crystal & symmetry & system & functional & result & measured \\
\hline
Ga3AlN4 & R3m & - & HISS & calculated band gap 4.5 eV & Al0.25Ga0.75N (alloy, amorphous): optical gap 4.1 eV (film, from transmission cutoff near 300 nm, UV-visible transmission) \\
TiIrRhIn & I-4m2 & +1% biaxial strain in the (001) plane & PET-OMAD-S (machine-learned potential) & mean atomic volume 15 Å^3/atom & - \\